GFN1-xTB (tight binding) gives a chlorine-for-selenium substitution (site 1 of 3) in triclinic Nb2W2S5Se3 in P1 (1 in 6) a density of states within about 0.4 eV of the Fermi level of 0.453 states/eV per atom.

GGA-PBEsol gives orthorhombic PdAu4SnAs2 in Immm a volume of 18.8 Å³ per atom.

N12 gives a (101)-oriented film of Ca5Ag4Zn (about 7 Å thick ({510} on the underlying cubic axes), with Au for the outermost Ag) a work function of 3.06 eV.

r²SCAN predicts that a (001) slab of orthorhombic NbCo in Pnma (7.5 Å film) has a surface energy of 2.51 J/m².

GGA-PBEsol predicts that a cobalt-for-zirconium substitution in cubic perovskite BaZrO3 (1 in 8) (remark: doubtful) has a substitution energy of 8.97 eV.

PBEsol+D3(BJ) predicts that the (0001) surface of Ba3AlN3 in P63/m (11.1 Å film) (remark: doubtful: it includes the strain energy of another functional's geometry) has a surface energy of 0.79 J/m².

r²SCAN predicts that a (10-10) slab of hexagonal ZrRh3Ge2 in P63/mmc (11.0 Å film) has a density of states within about 0.2 eV of the Fermi level of 0.425 states/eV per atom.

HSE06 gives monoclinic Hf4TeSe3 in C2 (remark: doubtful: it includes the strain energy of another functional's geometry) an energy of mixing from HfSe and HfTe in the I41md structure of 44.66 meV/atom.

HSE06 predicts that a (10-10) slab of hexagonal FeB4 in P63/mmc (7.4 Å film) (remark: doubtful: it includes the strain energy of another functional's geometry) has a surface energy of 2.43 J/m².

HSE06 gives a tin-for-germanium substitution (next to 4 Ge and 4 Hf) in tetragonal HfAgGe2 in P4/nmm (1 in 16) (remark: doubtful: it includes the strain energy of another functional's geometry) a substitution energy of 0.32 eV.

rev-vdW-DF2 gives monoclinic HfSn2S2TeSe3 in Cm a mean distance from Se to its 3 nearest neighbours of 2.735 Å and a mean distance from Te to its 3 nearest neighbours of 2.973 Å.

GGA-PBEsol predicts that Zr substituting for Mo (site 2 of 2) in α-NiMoO4 in C2/m (1 in 4) has a substitution energy of -1.45 eV.

HSE06 predicts that a zirconium-for-yttrium substitution (14-fold site) in trigonal Y6RuIn2 in P31m (1 in 18) (remark: doubtful: it includes the strain energy of another functional's geometry) has a substitution energy of 0.00 eV.

rVV10 gives Ga2TeSe in C2/m a bulk modulus of 28 GPa.

optB88-vdW gives a sulfur-for-phosphorus substitution (site 1 of 2) in monoclinic Y5HfP6 in C2/m (1 in 18) (remark: doubtful: the average over energy may be far from the value at the Fermi level itself, and can even change the other way) a density of states within about 0.4 eV of the Fermi level of 0.206 states/eV per atom.

GGA-PBEsol predicts that a (110) slab of cubic EuHg in Pm-3m (13.4 Å film) has a work function of 3.04 eV.

HSE06 predicts that a (110) slab of tetragonal Nb2Mo3 in P4/mmm (9.0 Å film) has a work function of 4.42 eV.

GGA-PBEsol predicts that the (10-10) surface of RhGe4 in P3121 (3.6 Å film) has a surface energy of 1.09 J/m².

HSE06+D3(BJ) predicts that Hf3SSe3Te2 in Cm has a calculated band gap of 0.44 eV.

r2SCAN+D3(BJ)-ATM predicts that the (001) surface of Cu2Al in I41/amd (5.6 Å film) has a density of states within about 0.2 eV of the Fermi level of 0.396 states/eV per atom.

B3PW91 gives a neutral Li interstitial in Zn2Ti3O8 in C2/m (26-atom cell) (remark: doubtful) a net spin moment of the cell of 0.499 μB and a largest spin moment on one atom of 0.218 μB.

HSE06 predicts that a zirconium-for-tantalum substitution in rhombohedral Ba2BiTaO6 (1 in 4) (remark: doubtful) has a net spin moment of the cell of 0.250 μB and a largest spin moment on one atom of 0.023 μB.

optPBE-vdW predicts that orthorhombic CeSI in Pbca has a largest spin moment on one atom of 0.963 μB.

PET-OMat-S (machine-learned potential) predicts that orthorhombic Zr6Co6Li2Ni in Immm has a volume of 15.5 Å³ per atom.

vdW-DF-C09 predicts that a (001) slab of tetragonal Cs2VF4 in I4/mmm (21.9 Å film) (remark: not the ground state) has an ionization potential of 0.42 eV.

GGA-PBEsol gives a (110)-oriented film of GaGe2Bi (about 8 Å thick) a lattice constant a of 7.396 Å, a lattice constant b of 7.396 Å, a mean distance to the nearest neighbour of 2.531 Å and a height between the outermost atoms of 7.273 Å.

r2SCAN+D3(BJ)-ATM predicts that orthorhombic Ga5P2Sb3 in Imm2 has an energy of formation of -0.29 eV per atom.

LAK predicts that a neutral Ge interstitial in Ge2Si in C2221 (24-atom cell, Ge-rich) (remark: doubtful: it includes the strain energy of another functional's geometry) has a defect formation energy of 3.55 eV.

HSE06 predicts that neutral antisite hafnium on the zirconium sublattice in monoclinic HfZr2TiO8 in C2/m (36-atom cell, from the pure elements) (remark: doubtful: two programs disagree under PBEsol) has a defect formation energy of -0.18 eV.

v2-sregTM gives a (010) slab of monoclinic HfZr2MoC4 in C2/m (4.8 Å film) a work function of 3.68 eV.

GGA-PBEsol gives orthorhombic VRh2 in Pnma a density of states within about 0.4 eV of the Fermi level of 0.957 states/eV per atom, a shear modulus (Hill average) of 77.70 GPa, a Young's modulus (Hill average) of 212.3 GPa, a Poisson's ratio (Hill average) of 0.366, a longitudinal speed of sound in a polycrystal of 5.892 km/s and a transverse speed of sound in a polycrystal of 2.705 km/s.

MACE-MPA-0 (machine-learned potential) predicts that orthorhombic CoAg3Ti3Al in C222 (remark: doubtful: it relaxed to a cell whose proportions differ from the given one's by over 8%) has a transverse speed of sound in a polycrystal of 2.226 km/s and an elastic Debye temperature of 296.4 K.